Calculated properties

We ran PET-OMat-S (machine-learned potential) on AlCrNi2C (P4/mmm) and found that its formation energy is -0.18 eV per atom.

When NbIrSi (P-62m) is calculated with WC (remark: doubtful: it includes the strain energy of another functional's geometry), the formation energy is -0.78 eV per atom.

We ran r2SCAN on CoPt2In3 (P-3m1) (remark: doubtful) and found that its formation energy is -0.30 eV per atom.

When TaNi2Si2 (I4/mmm) is calculated with TM, the formation energy is -0.61 eV per atom.

When Zr2MoSb (P4/mmm) is calculated with SOGGA, the formation energy is -0.39 eV per atom.

When FeSc2Si2 (Immm) is calculated with r2SCAN, the formation energy is -0.66 eV per atom.

When TiSn2NbS8 (P3m1) is calculated with BEEF-vdW, the formation energy is -0.78 eV per atom.

When Sr2BiI (Imma) is calculated with SevenNet-0 (machine-learned potential), the formation energy is -1.23 eV per atom.

We ran r2SCAN on InGa6N7 (R3) and found that its formation energy is -0.55 eV per atom.

When Ga2Al3NSb4 (R3m) is calculated with SevenNet-l3i5 (machine-learned potential), the formation energy is -0.04 eV per atom.

We ran rev-vdW-DF2 on Pd8Pb2Bi (C2/m) (remark: doubtful: it includes the strain energy of another functional's geometry) and found that its formation energy is -0.09 eV per atom.

When Sr2Fe3O5 (Cmmm) (spins ferromagnetic) is calculated with r2SCAN, the formation energy is -2.03 eV per atom.

We ran MACE-MPA-0 (machine-learned potential) on Al3SiCP2N (Pm) and found that its formation energy is -0.56 eV per atom.

When CaCuZn2Se4 (I-42m) is calculated with r2SCAN, the formation energy is -0.86 eV per atom.

We ran AM05 on zinc-blende SrO (F-43m) and found that its formation energy is -2.55 eV per atom. Experimentally, SrO (Fm-3m) has a formation enthalpy of -592 kJ/mol (298 K).

We ran SG4 on La2NBr2 (P-3m1) (remark: doubtful: it includes the strain energy of another functional's geometry) and found that its formation energy is -1.73 eV per atom.